{"compound": "substrate-free ZrO2 film 6 cation layers thick, cut parallel to the (010) plane of the monoclinic P21/c crystal", "system": "1 O_ads (peroxide)/27 Å² on each face", "method": "one-shot HSE06 on r2SCAN+rVV10 orbitals and geometries", "remark": "not checked against measurements; the k-mesh can miss a band edge", "EA (bulk band edge, mean of both faces) [eV]": 3.51}
{"compound": "slab model of the orthorhombic Pca21 Hf0.5Zr0.5O2 (011) surface (free-standing, 6 cation layers)", "system": "polar c axis, layer-by-layer Hf/Zr ordering, no adsorbates", "method": "r2SCAN+rVV10", "remark": "not checked against measurements; it may have no barrier to the lower form; only metastable; the k-mesh can miss a band edge", "electron affinity E_vac − EC (bulk EC, surface with positive bound polarization charge) [eV]": 1.97, "bulk-referenced electron affinity (negative polarization face) [eV]": 2.65}
{"compound": "slab model of the tetragonal HfO2 (110) surface (P42/nmc, free-standing, 2 cation layers)", "system": "Miller indices referred to a 3.6 × 3.6 × 5.2 Å cell, 2 H2O adsorbed per 26 Å² surface cell on each side", "method": "one-shot HSE06 on r2SCAN+rVV10 orbitals and geometries", "remark": "not checked against measurements; sensitive to the arrangement of H; the k-mesh can miss a band edge", "EA (bulk band edge, mean of both faces) [eV]": 0.16}